- TiNb2Ge2 (P4/mbm), (100) surface, 13.5 Å film: DFT (r2SCAN) density of states within about 0.2 eV of the Fermi energy 0.605 states/eV per atom
- TaAg intermetallic (Pm-3m): DFT (r2SCAN) mass density 13.61 g/cm3, average distance from each atom to its closest neighbor 2.839 angstrom, average distance between Ta and its 8 nearest neighbours 2.839 angstrom, average distance between Ag and its 8 nearest neighbours 2.839 angstrom
- LuAuAl (P31m), neutral Al interstitial, 27-atom cell: TM density of states within about 0.4 eV of the Fermi energy 0.354 states/eV per atom
- (010)-oriented CaLa<sub>2</sub>Pt<sub>2</sub>PdSn<sub>3</sub> surface (Amm2), slab thickness = 13.1 Å: PET-OMat-S (machine-learned potential) surface energy per unit area 0.91 J m⁻²